DFT results

We ran OFR2 on MnCoPtAu (space group Pmmm) (remark: not the ground state) and found that its computed band-gap energy is 0.00 eV.
When Si2CGe (space group P3m1) is calculated with AM05, the computed band-gap energy is 0.00 eV.
We ran DD-RSH-CAM on MnPbF6 (space group R-3, No. 148) and found that its computed band-gap energy is 5.21 eV.
When α-SnSe (space group Pnma, No. 62) is calculated with rVV10, the computed band-gap energy is 0.57 eV. Measurements on it find a band gap of 0.9 eV (approximate).